First-principles data

At the GGA-PBEsol level, Ge_Ni^0 in SrNiGe2 (R-3m, No. 166) (32-atom cell, from the pure elements) shows a formation energy of 1.26 eV.
According to GGA-PBEsol, the (10-10) UCoAl surface (P-62m, No. 189) (5.6 Å film) has a work function of 3.10 eV.
At the PET-OMat-S (machine-learned potential) level, P substituting for S (site 2 of 6) in Cd3Zn5S6Te2 (P3m1) (1 in 18) shows a substitution energy of 1.74 eV.
At the HSE level, Mo2Ir5Pt (Amm2, No. 38) shows a computed band gap of 0.00 eV.
At the N12 level, the (0 1 0) ThTlTe2Br surface (P21/m, No. 11) (8.9 Å film) shows an ionization potential of 5.04 eV.
At the OFR2 level, Sr2IrAuC (P4/mmm, No. 123) shows a density of states within about 0.4 eV of the Fermi level of 0.352 states/eV per atom.
At the SevenNet-l3i5+D3(BJ) (machine-learned potential) level, ZrO2I2 (P-1, No. 2) shows a formation energy of -1.38 eV per atom.
According to HSE, WAlO4 (P-3m1, No. 164) has a computed band gap of 4.35 eV.
At the HSE level, a (11-20) thin film of MgLa2HfO6 (about 11 Å thick, with S for the outermost O) shows a computed smallest direct gap of 4.229 eV.
At the HISS+SOC level, the (0 1 0) CsBr3 surface (Pnma, No. 62) (6.5 Å film) shows a computed smallest direct gap of 3.834 eV.
At the HISS level, the (11-20) Co3Zn surface (R-3m, No. 166) (5.0 Å film) (remark: doubtful: the run may have ended in a false, metastable or unconverged electronic or spin state) shows a net magnetic moment of 1.49 μB per atom.
According to optB88-vdW, La2Ir2AlGa2 (Cm, No. 8) has a formation energy of -0.71 eV per atom.
According to TM, Pd_Al (site 3 of 3) in WAl5 (P6322, No. 182) (1 in 30) (remark: doubtful: the average over energy may be far from the value at the Fermi level itself, and can even change the other way) has a density of states within about 0.4 eV of the Fermi level of 0.252 states/eV per atom.
According to GGA-PBEsol, V_Al^0 in TiNbCo5Al (P4/mmm, No. 123) (32-atom cell) has a density of states within about 0.4 eV of the Fermi level of 0.781 states/eV per atom, a spin polarisation near the Fermi level of -27.51 %, a net spin moment of the cell of 5.151 μB and a largest spin moment on one atom of 0.850 μB.
According to MS-PBEl, the (1 1 0) TiIrZnGa surface (F-43m, No. 216) (10.8 Å film) has a work function of 4.38 eV.
According to DFT-LDA, the (001) surface of RbKS (Pnma) (9.4 Å film) has an electron affinity of 0.77 eV.
According to HSE, RuCu5 (C2/m) (remark: doubtful: it includes the strain energy of another functional's geometry) has a formation energy of 0.15 eV per atom.
At the HSEsol level, Te2Se (R3m) (remark: doubtful) shows a mean electron effective mass of 0.12 electron masses.
At the GW (G0W0@r2SCAN) level, an isolated sheet of TlGeF2Br (P21/m, No. 11) (1 layer) (remark: doubtful: the cell may not be fully relaxed) shows a computed smallest direct gap of 5.341 eV.
According to HSE06+D3(BJ), Rh substituting for Pt in TiPtSe3Te (P3m1) (1 in 4) has a density of states within about 0.4 eV of the Fermi level of 0.299 states/eV per atom.
According to MACE-MPA-0 (machine-learned potential), Se_O (site 1 of 3) in ZnSiO3 (Ibam, No. 72) (1 in 24) has a substitution energy of 3.63 eV.
At the GGA-PBEsol level, the (11-20) RuCo3Cu surface (R3m, No. 160) (5.1 Å film) shows a mean distance to the nearest neighbour of 2.370 Å, a distance between the film's outermost nuclei of 3.685 Å and a shortest distance between two atoms of 2.313 Å.
According to HSE, Se_S (next to 2 Cd and 2 Zn) in ordered Cd0.5Zn0.5S (I-4m2, No. 119) (1 in 16) has a lattice constant a of 8.030 Å, a lattice constant c of 11.35 Å, a mean distance from the doped site to its 4 nearest neighbours of 2.535 Å and a change in volume per atom of 0.884 %.
At the EV93 level, ordered SrPbSi0.5Ge0.5 (Pmn21, No. 31) shows a density of states within about 0.4 eV of the Fermi level of 0.528 states/eV per atom.